DFT results

Within r2SCAN+SOC, Mg2La2Pd (I4/mmm) (+3% biaxial strain in the (001) plane) is found to have an atomic volume of 28.1 A^3/atom.

CsAlTe2 (C2/c) was studied in PET-OMat-S (machine-learned potential), where its atomic volume equals 43.7 A^3/atom.

Within optB86b-vdW, TiTa3V2N6 (R32) is found to have an atomic volume of 9.8 A^3/atom.

ScRhPt2 (P4/mmm) was studied in SevenNet-0 (machine-learned potential), where its atomic volume equals 15.8 A^3/atom.